compound  symmetry  theory  result
lead manganese bromide PbMn$_2$Br$_6$  #12  r2SCAN+U+rVV10  mean Mn spin moment together with the spin it induces in its surroundings 5 Bohr magnetons
potassium platinum iodide K$_2$PtI$_6$  #128  r2SCAN+rVV10 shifted to the HSE06 gap  n$_∞$ 2.59; clamped-ion dielectric permittivity ε(∞) 6.72; index of refraction at 589 nm 3.30; long-wavelength birefringence 0.223; birefringence value (Δn) at λ = 589 nm 0.055; optical absorption edge at 1 μm⁻¹ (direct transitions only) 1.59 eV
lithium manganese fluoride LiMn$_2$F$_6$  #5  hybrid DFT (HSE06)  calculated energy gap 2.49 eV
strontium bismuth sulfide Sr$_3$BiS$_4$  #139  r2SCAN+rVV10  ε′(633 nm) 1.2; optical dielectric constant (imaginary part, 633 nm) 0.26